## intermetallic Ti4Ru(10-10) [R-3m, rhombohedral], 5.1 Å film
HSE results
calculated electronic band gap: 0.0 eV

## TeSe2 [R-3m, rhombohedral], two-dimensional structure, 5 layers
TPSS results
calculated electronic band gap: 0.2 eV

## intermetallic Sc5Co(110) [C2/m, monoclinic], 12.4 Å film
vdW-DF2 results
calculated electronic band gap: 0.0 eV

## RaSnF6 [R-3], (11-20) surface, 3.8 Å film
HSE results
calculated electronic band gap: 7.8 eV